## hexagonal wurtzite Al0.67Sc0.33N(0001) slab between the Si-terminated (111) surfaces of two CoSi2 electrodes shorted together, 8 cation planes thick, ordered alloy with zigzag chains of the rarer cation, fluorite-type CoSi2 strained to fit the film, abrupt single-domain model, polarized from bottom to top, with one N moved from the film's outermost layer into the electrode at the top interface, one per 83 Å², neutral cell
PBEsol on r2SCAN+rVV10 geometries results
remark: not checked against measurements; an electrode reconstructed
energy with that N displaced into the electrode, relative to leaving it in place: 4.00 eV